Calculated properties

Mo in Im-3m / r²SCAN+SOC / N(E) within ~0.2 eV of E$_F$ 0.563 states/eV per atom / Fermi-surface average of v$_F$ 8.286 10⁵ m/s
AlNi, thin (110)-oriented layer, t ≈ 12 Å, outermost Al atoms replaced with Si / DFT (PBEsol) / N(E) within ~0.2 eV of E$_F$ 0.394 states/eV per atom